Calculated properties

At the PBE0 level, the (Ge_{Y}–Oᵢ) defect complex in bixbyite Y₂O₃ shows a transition level above valence band (+2/+1) of 1.06 eV.